DFT results

We ran r2SCAN+SOC on NpLaBaO₆ in #163 and found that its valence spin splitting is 0.00 meV, its valence spin splitting coefficient α is 0.00 eV Å, its conduction spin splitting is 0.00 meV and its conduction spin splitting coefficient α is 0.00 eV Å.